Formula  Space group  Case  measured  Method  Remark  E_f [eV per atom]
tetragonal Y₃CuZn₂  P4/mmm  -  -  GGA-PBEsol  -  -0.31
triclinic TaMo₄Se₁₀  P1  2D form, 1L nanosheet  -  PET-OMat-S (machine-learned potential)  doubtful: it includes the strain energy of another functional's geometry  -0.71
Nb2WSi6  C222  -  -  MS1  -  -0.32
K2PtCl6-type Rb₂TiCl₆  -  -  formation enthalpy = -1767 kJ/mol  r²SCAN  -  -2.11
hexagonal CsMo₃S₃  P6₃/m  -  -  r²SCAN+rVV10  -  -1.02
tetragonal V₅Ir₄Pt  P4/mmm  -  -  optB88-vdW  doubtful: it includes the strain energy of another functional's geometry  -0.52
trigonal BaIrSbO₆  P312  -  -  HSE  -  -1.56
Mg4MnCd3S4Te4  Cm  -  -  HSE  -  -0.99
Ti2Se  C2/m  -  -  r²SCAN+SOC  doubtful: it includes the strain energy of another functional's geometry  -0.90
rhombohedral Hf₂Ti₅N₇  R3̄m  -  -  HSE  -  -1.78
orthorhombic Ag₅Se₂S  Imm2  -  -  PET-OMAD-S (machine-learned potential)  -  0.01
monoclinic Ba₅SrSO₅  Cm  -  -  r²SCAN  -  -2.66
orthorhombic CdHg₃Te₄  Amm2  -  -  r²SCAN  -  -0.26
orthorhombic CsCuCdS₂  Cmme  -  -  PET-OMAD-S (machine-learned potential)  -  -0.72
Ti3FeRh2  P4/mmm  -  -  optB88-vdW  doubtful: it includes the strain energy of another functional's geometry  -0.67
Ca2LaTaO6  C2/m  -  -  r²SCAN  -  -3.34
FrAgS  Cmcm  -  -  PET-MAD-S 1.6 (machine-learned potential)  -  -0.75
monoclinic Nb₄Pd₃Pt₉  Cm  -  -  r²SCAN  -  -0.68
cubic Ni₃RhAl₈  Pm3̄m  -  -  r²SCAN  -  -0.52
monoclinic In₃Ga₅P₄As₄  Cm  -  -  HSE  -  -0.40
tetragonal Zr₅TaIr₂  P4̄m2  -  -  BEEF-vdW  -  -0.42
tetragonal Co₃Pt  I4/mmm  -  -  HSE  doubtful: it includes the strain energy of another functional's geometry  -0.25
rhombohedral SnHgS₂  R3̄m  -  -  HSE  -  -0.30
orthorhombic Sn₂CdPb₂SeTe₄  Amm2  -  -  r²SCAN  -  -0.40
orthorhombic Co₄Hf₂SiGe₃  Amm2  -  -  N12  -  -0.75
monoclinic Pt₂AuAg₈  C2/m  -  -  PET-OMat-S (machine-learned potential)  -  -0.02
BiSb2GaTe6  Cm  -  -  PBEsol+D3(BJ)  doubtful: it includes the strain energy of another functional's geometry  -0.09
Rh2ZnIn2  P4/mbm  -  -  vdW-DF3-opt1  doubtful: it includes the strain energy of another functional's geometry  -0.37
YRu4P2  P42/mnm  -  -  GGA-PBEsol  -  -0.76
monoclinic In₂GaAlSe₆  C2/c  -  -  MACE-MPA-0 (machine-learned potential)  -  -0.59
tetragonal Hf₂VC₃  I4/mmm  -  -  OFR2  doubtful: it includes the strain energy of another functional's geometry  -0.83
monoclinic Zr₄Se₃Te₅  Pm  2D form, 1L nanosheet  -  r²SCAN+SOC  doubtful: it includes the strain energy of another functional's geometry  -1.23